Relaxed structures from a DFT study of an O vacancy near the interface of HfO2/SiO2 on Si(110)

They can include metastable forms and reference structures, such as a clean host or a free molecule. Learned potentials proposed many of the starting structures, and made any amorphous part.

A periodic cell (H8Hf68O259Si244, charge -1, net moment 1 μB), relaxed in HSE06:
579
Lattice="10.8885 11.549 0 -10.8885 11.549 0 -0.6497 0.8591 35.8661" pbc="T T T"
Si 2.376 5.858 0.187
Si 2.532 9.864 0.248
Si 2.381 17.412 0.195
Si -2.888 6.005 0.305
Si 1.155 7.914 0.326
Si -4.199 7.98 0.286
Si 6.691 7.982 0.281
Si -8.357 9.869 0.262
Si -3.01 10.045 0.349
Si -2.884 17.558 0.293
Si 1.158 19.467 0.338
Si 7.881 10.045 0.358
Si -4.14 15.519 0.368
Si 6.747 15.516 0.372
Si -4.411 11.939 0.535
Si 6.48 11.938 0.541
Si -2.798 13.602 0.524
Si 8.092 13.601 0.537
Si -8.32 13.694 0.482
Si 2.573 13.692 0.475
Si 1.085 3.948 0.559
Si -9.669 11.779 0.584
Si 1.221 11.778 0.565
Si 1.093 15.497 0.555
Si 3.901 5.97 2.094
Si 3.903 17.52 2.103
Si -5.609 7.916 2.209
Si 5.28 7.914 2.197
Si -7.027 9.808 2.245
Si 3.863 9.806 2.23
Si -1.578 5.99 2.298
Si -0.193 7.927 2.289
Si -1.585 9.863 2.277
Si -5.561 15.625 2.283
Si 5.329 15.624 2.289
Si -1.571 17.537 2.284
Si -0.189 19.477 2.298
Si -1.582 21.414 2.289
Si -1.473 2.105 2.443
Si -5.735 11.765 2.409
Si 5.156 11.762 2.414
Si -6.985 13.737 2.396
Si -1.471 13.654 2.427
Si 3.908 13.734 2.389
Si -0.141 0.18 2.479
Si -0.22 4.066 2.465
Si -0.141 11.726 2.454
Si -0.215 15.613 2.457
Si 2.561 5.998 4.122
Si 2.563 17.546 4.13
Si -2.915 6.009 4.228
Si -4.305 7.906 4.189
Si 1.158 7.902 4.215
Si 6.59 7.903 4.173
Si -8.351 9.806 4.222
Si -2.927 9.82 4.215
Si 2.54 9.803 4.202
Si 7.966 9.82 4.227
Si -4.281 11.747 4.249
Si -4.259 15.63 4.233
Si 6.631 15.63 4.242
Si -2.909 17.554 4.212
Si 1.161 19.452 4.224
Si 1.175 4.102 4.325
Si -9.674 11.744 4.345
Si 1.219 11.742 4.312
Si 6.61 11.743 4.258
Si -8.38 13.718 4.285
Si -2.934 13.679 4.259
Si 2.514 13.715 4.276
Si 7.955 13.677 4.277
Si 1.18 15.647 4.318
Si 3.881 5.992 6.1
Si -5.648 7.907 6.126
Si 5.252 7.904 6.107
Si -1.568 9.821 6.146
Si 3.905 9.824 6.128
Si -5.641 15.622 6.135
Si 5.254 15.621 6.147
Si -1.562 17.547 6.14
Si 3.883 17.539 6.11
Si -1.56 2.14 6.202
Si -0.209 4.081 6.231
Si -1.571 6.003 6.159
Si -0.187 7.906 6.152
Si -6.993 9.83 6.156
Si -5.65 11.764 6.15
Si -0.205 11.752 6.159
Si 5.25 11.758 6.163
Si 10.684 11.754 6.206
Si -6.999 13.7 6.178
Si -1.557 13.69 6.179
Si 3.903 13.694 6.165
Si -0.198 15.627 6.224
Si -0.185 19.456 6.157
Si -1.565 21.372 6.165
Si 6.581 7.907 8.04
Si 1.186 11.754 8.025
Si -2.937 17.545 8.038
Si -2.95 6.002 8.061
Si 2.531 5.975 8.062
Si -4.331 7.907 8.068
Si 1.188 7.916 8.061
Si -8.351 9.847 8.096
Si -2.96 9.821 8.06
Si 2.545 9.836 8.057
Si 7.95 9.829 8.093
Si -9.719 11.759 8.098
Si -4.302 11.766 8.063
Si 6.599 11.767 8.085
Si -8.375 13.696 8.094
Si -2.931 13.692 8.101
Si 2.538 13.689 8.078
Si 7.97 13.69 8.135
Si -4.295 15.613 8.058
Si 1.179 15.613 8.14
Si 6.6 15.611 8.075
Si 2.54 17.533 8.075
Si 1.192 19.472 8.063
Si 1.15 4.072 8.156
Si -1.553 6.03 9.941
Si 5.195 7.893 9.943
Si -0.241 11.738 9.855
Si -1.498 17.568 9.886
Si 3.865 5.942 10.022
Si -5.708 7.915 9.995
Si -0.188 7.928 9.961
Si -1.587 9.823 9.964
Si 3.873 9.841 10.014
Si -5.68 11.765 9.965
Si 5.238 11.767 10.001
Si -7.063 13.688 10.041
Si -1.517 13.691 9.998
Si 3.854 13.697 10.028
Si -5.648 15.577 9.985
Si 5.254 15.598 10.004
Si 3.862 17.5 10.047
Si -0.169 19.495 9.966
Si -1.566 21.393 10.015
Si -0.202 23.3 9.99
Si -1.523 2.135 10.058
Si -0.226 4.1 10.089
Si -7.049 9.851 10.079
Si -0.195 15.639 10.061
Si 1.079 11.743 11.729
Si -4.078 15.574 11.744
Si -2.867 17.546 11.736
Si -2.917 6.058 11.821
Si 6.648 7.88 11.761
Si -4.25 11.791 11.805
Si 2.319 13.731 11.845
Si 6.794 15.598 11.796
Si -4.329 7.941 11.881
Si 1.193 7.875 11.864
Si -2.921 9.838 11.915
Si 2.466 9.85 11.926
Si -9.823 11.751 11.948
Si 6.639 11.777 11.885
Si -2.819 13.62 11.95
Si -8.559 13.728 11.906
Si 1.198 19.441 11.88
Si 2.503 5.956 11.979
Si 7.978 9.808 11.96
Si 8.058 13.64 12.014
Si 2.493 17.51 12.001
Si 0.994 4.088 12.12
Si -8.412 9.878 12.058
Si 0.984 15.634 12.119
Si -5.524 15.706 13.485
Si 5.311 15.687 13.514
Si -5.712 12.033 13.578
Si 5.09 11.989 13.609
Si -7.036 13.939 13.603
Si 3.792 13.908 13.586
Si 5.345 8.034 13.665
Si 4.029 9.926 13.691
Si -0.175 11.707 13.672
Si -1.717 17.494 13.744
Si -0.179 19.249 13.733
Si -1.676 6.005 13.786
Si 4.044 6.042 13.778
Si -0.144 7.788 13.76
Si -5.667 8.095 13.83
Si -1.459 9.696 13.794
Si 3.998 17.58 13.837
Si -0.325 23.203 13.808
Si -6.897 10.078 13.906
Si -1.483 21.168 13.875
Si -1.719 1.931 14.15
Si -0.472 4.025 14.116
Si -1.702 13.44 14.074
Si -0.51 15.525 14.117
O 1.185 11.863 14.64
H -4.936 12.288 14.792
H -2.704 17.719 14.835
H -2.627 6.21 14.915
H 5.753 12.208 14.895
O 6.27 8.377 14.973
O -4.679 8.366 15.111
O 3.262 14.318 15.123
O -7.546 14.37 15.139
O -5.219 15.573 15.142
O 0.726 19.047 15.116
O 0.741 7.813 15.174
O -2.223 9.32 15.207
O 5.595 15.516 15.17
O 3.52 5.508 15.275
O 3.709 9.636 15.288
O 3.447 16.997 15.304
O -2.196 20.799 15.316
O -2.637 13.024 15.387
O 8.165 13.104 15.415
O -7.222 10.359 15.508
O 0.285 4.374 15.563
O 0.153 15.733 15.632
Si -6.727 15.633 15.825
Si 4.082 15.565 15.841
Si 7.206 9.243 15.962
Si -3.644 9.253 15.975
O -4.04 10.817 16.148
O 6.851 10.824 16.077
O 0.591 21.484 16.088
Si 1.231 11.539 16.21
O 0.376 10.173 16.355
Si 1.055 19.952 16.394
Si 0.839 8.636 16.55
Si -3.243 12.15 16.635
Si 7.592 12.165 16.64
Si 3.377 9.859 16.832
O 2.638 19.931 16.756
O 2.678 11.321 16.873
Si -7.571 9.852 16.996
O -10.236 12.528 16.998
O 0.546 12.72 17.002
Si -0.057 4.565 17.119
O 2.329 8.665 17.176
Si -0.232 15.988 17.172
O -1.573 16.888 17.312
O -1.436 5.394 17.359
O -3.596 8.516 17.39
O 7.08 8.548 17.392
O 4.071 15.439 17.424
O -6.737 15.534 17.411
Si 0.654 22.473 17.441
O -4.302 13.01 17.526
O 6.494 12.959 17.546
O -2.061 11.663 17.63
O 8.777 11.714 17.623
O -0.13 8.063 17.677
O 0.277 19.515 17.733
O -0.319 3.161 17.843
O -8.608 10.806 17.759
O 1.116 5.321 17.939
O 4.49 9.848 17.992
O -0.541 14.653 18.022
O 0.962 16.707 17.987
O -6.345 9.755 18.071
Si 0.627 1.949 18.28
Si 0.498 13.487 18.397
O -3.779 5.905 18.65
Si -2.193 5.742 18.72
Si -2.263 17.386 18.668
O -3.845 17.54 18.683
O -8.821 13.923 18.913
O 1.949 13.902 19.001
O -1.823 18.95 19.008
Si -4.305 13.389 19.107
Si 6.561 13.358 19.121
O -1.857 7.304 19.235
Hf -3.958 7.944 19.206
Si -0.271 19.469 19.227
Si -0.38 8.021 19.254
Hf 9.51 11.069 19.332
O -3.529 14.762 19.334
O 7.283 14.771 19.29
Hf -7.17 15.278 19.308
Hf 3.718 15.253 19.347
Hf -3.994 19.648 19.272
Hf -1.711 11.152 19.487
O 0.006 1.194 19.636
Si 1.303 5.569 19.55
O 4.7 7.8 19.578
Si 4.312 9.404 19.556
O -0.048 12.549 19.634
Si 1.197 16.913 19.595
O -6.025 7.862 19.734
Si -6.586 9.431 19.658
O -5.816 13.629 19.736
O 2.881 5.579 19.809
O 8.037 9.677 19.798
O 5.053 13.583 19.785
O 2.778 16.987 19.777
O -3.081 9.637 19.895
O 0.663 7.014 19.95
O -0.445 9.465 19.975
O -3.559 12.194 19.955
O 7.345 12.243 19.998
O 0.533 18.334 20.041
O -1.843 4.93 20.073
O -1.882 16.649 20.067
O -0.303 20.822 20.097
O -8.061 9.687 20.196
O 2.942 9.895 20.187
O 0.63 4.378 20.4
O 5.643 9.854 20.386
O 0.521 15.77 20.517
O -5.835 16.348 20.505
O 5.06 16.379 20.514
Hf -3.852 4.551 20.727
O -5.551 10.137 20.671
Hf -3.861 16.165 20.691
O -4.084 6.717 21.041
Hf -9.198 13.05 21.019
O -4.19 18.351 21.019
Hf 1.639 13.043 21.078
O -7.824 14.522 21.106
O 3.067 14.475 21.134
Hf 4.473 6.641 21.356
Hf 7.132 10.815 21.443
O 9.232 11.232 21.442
O -1.805 11.34 21.53
Hf 4.625 18.217 21.508
Hf -3.908 10.787 21.593
O -7.637 12.039 21.736
O 3.189 12.035 21.843
Hf -0.723 4.537 21.883
Hf -0.783 16.415 21.931
O 3.063 7.957 21.994
O -10.053 11.225 21.976
O 0.75 11.199 21.98
Hf 4.651 13.59 21.956
Hf -6.235 13.658 21.951
O -4.456 14.631 22.032
O -1.252 7.539 22.115
Hf -8.338 10.015 22.147
O 6.441 14.595 22.055
O -1.315 18.836 22.149
O 3.229 19.528 22.131
Hf 2.499 10.001 22.162
Hf -0.845 20.868 22.192
Hf -0.838 9.514 22.265
O -2.699 5.012 22.5
O 5.697 11.88 22.513
O -2.866 16.615 22.522
O -3.005 20.729 22.521
O -3.048 9.242 22.612
O -5.18 12.009 22.621
O -1.412 2.783 22.661
O 1.054 2.186 22.771
O 3.397 5.575 22.77
Hf -3.028 7.126 22.806
O 1.052 13.696 22.838
O -1.373 14.605 22.765
O 3.495 17.128 22.827
Hf -3.188 18.682 22.84
O 0.514 5.526 22.948
O 1.012 20.303 22.921
O 0.98 8.812 23.007
O 0.67 17.11 22.962
O -5.159 7.395 23.142
O 5.589 7.375 23.112
Hf 10.212 12.347 23.152
Hf -0.753 12.518 23.244
Hf 1.779 6.962 23.422
Hf 1.879 18.54 23.48
O 3.806 9.986 23.748
O -7.095 14.444 23.694
O 3.805 14.406 23.717
Hf 7.639 14.364 23.716
Hf -3.277 14.568 23.728
O -7.039 10.047 23.769
O 8.26 12.406 23.774
O -2.642 12.653 23.817
O -1.022 21.981 23.845
O -1.085 10.58 23.92
O 6.023 16.195 24.436
Hf 5.015 11.613 24.513
O -4.884 16.252 24.464
Hf 4.063 16.315 24.526
Hf -6.857 16.39 24.498
Hf -5.965 8.501 24.614
Hf 4.882 8.454 24.628
O 6.308 10.058 24.614
Hf -5.865 11.702 24.573
O -2.5 6.665 24.747
O -4.559 10.137 24.66
O 6.1 13.349 24.732
Hf -8.946 13.834 24.695
Hf 1.953 13.819 24.727
O 3.322 7.085 24.822
O -4.807 13.449 24.814
O -2.551 18.29 24.783
O 3.395 18.679 24.895
O -10.636 12.657 24.953
O 0.209 12.738 25.018
O 2.121 4.261 25.248
O -7.714 12.336 25.24
O 3.174 12.282 25.232
Hf 8.327 10.502 25.336
O 2.126 15.796 25.265
O 0.701 6.761 25.351
Hf -2.588 10.492 25.442
O 0.722 18.332 25.377
O -2.908 3.444 25.612
O -2.919 15.103 25.674
Hf -3.709 5.399 25.985
O -4.959 7.057 26.003
O -1.186 9.149 25.967
Hf -3.724 17.005 26.046
O -5.028 18.632 26.015
O -1.13 20.751 25.984
Hf -1.066 7.276 26.12
Hf -1.054 18.875 26.128
O 8.925 11.996 26.402
O -1.97 12.01 26.45
O -6.344 9.205 26.58
O 4.51 9.223 26.601
O -5.622 11.789 26.639
O 5.302 11.779 26.591
O 3.942 16.918 26.643
O 3.914 5.406 26.653
Hf 6.467 13.831 26.698
Hf -4.407 13.907 26.743
Hf 1.786 5.657 26.78
Hf 1.799 17.194 26.791
O -9.268 13.586 26.853
O 1.647 13.574 26.881
O 7.405 9.826 27.024
Hf -10.957 12.044 26.997
Hf -0.072 12.077 27.035
O -3.49 9.843 27.132
O -6.448 14.099 27.224
O 4.436 14.075 27.175
O -2.281 6.084 27.322
O -2.274 17.686 27.345
Hf -6.4 7.305 27.424
O -9.123 10.819 27.35
O 1.74 10.817 27.36
Hf -7.614 12.344 27.391
Hf 3.284 12.309 27.374
O -4.639 15.827 27.435
O 6.274 15.762 27.376
Hf 4.459 7.337 27.475
O 0.163 4.671 27.559
O 2.444 7.532 27.601
O 0.187 16.226 27.584
O 2.47 19.058 27.615
Hf -5.168 10.193 27.913
Hf 5.771 10.19 27.881
O -0.131 7.413 27.995
O -0.115 18.98 28.002
Hf 1.118 9.03 28.268
Hf 1.156 20.575 28.264
O -0.411 1.737 28.427
Hf -6.479 15.73 28.423
Hf 4.454 15.702 28.401
O 2.468 4.537 28.458
O -0.486 10.46 28.481
O -4.018 13.145 28.499
O 6.855 13.146 28.482
O -0.399 13.319 28.462
O 2.51 16.069 28.462
O -0.457 22 28.477
Hf 1.043 3.03 28.661
Hf 1.081 14.583 28.697
O -5.564 8.487 28.925
O 5.383 8.498 28.931
Hf -1.105 5.656 28.979
O -6.596 11.423 29.01
O 4.324 11.411 28.979
Hf -1.083 17.223 28.986
O -5.996 17.613 29.045
O 4.958 17.582 28.997
O 2.654 13.342 29.257
O -8.255 13.369 29.25
O 8.071 11.272 29.643
O -2.627 4.61 29.733
O -2.821 11.275 29.718
O -2.603 16.168 29.728
Si -1.344 22.186 29.828
Si -1.344 10.647 29.853
Si 7.334 12.682 29.939
Si -3.562 12.693 29.966
O 0.198 4.301 30.125
O 1.754 8.954 30.073
O 0.227 15.873 30.141
O 1.769 20.506 30.078
O -6.214 14.841 30.329
O 4.698 14.807 30.315
O -1.628 20.722 30.349
O -1.584 9.178 30.385
O -1.152 6.727 30.646
Hf -5.511 7.207 30.605
Hf 5.376 7.227 30.636
Hf -6.788 12.682 30.576
Hf 4.121 12.65 30.562
O -2.545 13.737 30.634
O 8.35 13.723 30.613
O -1.137 18.286 30.658
O -0.434 11.508 30.868
O 6.05 12.429 30.877
O -4.861 12.46 30.89
O -0.466 23.043 30.873
O -3.652 7.586 30.985
O -3.647 19.113 31.032
Si -2.709 3.72 31.065
Si -2.704 15.288 31.067
Si -2.09 7.901 31.203
Si -2.085 19.454 31.208
O -6.881 8.358 31.382
O 3.995 8.386 31.378
Si 2.403 8.482 31.493
Si 2.418 20.028 31.496
O 0.436 2.301 31.68
Si 0.057 3.881 31.701
O 0.441 13.867 31.682
Si 0.064 15.447 31.713
Si -5.689 15.597 31.718
Si 5.204 15.572 31.706
O -6.03 17.147 31.711
O 4.863 17.121 31.676
O 1.79 7.046 31.921
O -4.092 15.444 31.869
O 6.798 15.412 31.88
O 1.789 18.599 31.927
O -1.494 4.063 32.105
O -7.601 11.798 32.133
O 3.303 11.77 32.12
Si -11.114 12.435 32.144
Si -0.211 12.447 32.144
O -1.49 15.629 32.108
O 1.097 4.664 32.656
O 2.006 9.511 32.66
O 1.099 16.22 32.68
O 2.037 21.061 32.666
O -1.929 8.295 32.765
O -6.459 14.678 32.835
O 4.429 14.668 32.831
O -1.89 19.882 32.758
O -1.603 12.643 32.94
O 9.28 12.649 32.95
Si -8.602 11.029 33.144
Si 2.291 11.024 33.136
O -10.039 11.755 33.122
O 0.869 11.779 33.124
Si 1.277 6.196 33.182
Si 1.281 17.756 33.194
O -0.191 6.615 33.681
O -0.185 18.177 33.696
Si -1.324 7.666 34.096
Si -1.318 19.235 34.096
O 2.253 6.41 34.481
Si -1.939 12.698 34.511
Si 8.952 12.699 34.522
Si -6.545 14.629 34.459
Si 4.349 14.625 34.456
O 2.262 17.973 34.49
O -8.151 10.944 34.714
O 2.747 10.931 34.704
O -2.476 6.885 34.916
O -2.732 11.337 34.911
O 8.157 11.337 34.92
O -2.757 14.039 34.931
O 8.139 14.041 34.947
O -8.086 14.635 34.948
O 2.808 14.633 34.942
O -2.487 18.453 34.892
H -5.754 8.806 34.965
O -0.645 8.828 34.997
H 5.145 8.814 34.953
O -5.867 13.26 35.016
O 5.025 13.257 35.019
O -5.786 15.976 34.971
O 5.108 15.97 34.97
O -0.646 20.386 35.015
O -0.525 12.802 35.244
O -0.524 1.244 35.258
H -0.51 4.629 35.29
H -0.504 16.182 35.286
